Simulation summary

Within PBEsol, cubic GaF3 (gallium(III) fluoride) (Pm-3m) (remark: doubtful) is found to have a hole eff. mass (directional harmonic avg.) of 3.015 m0.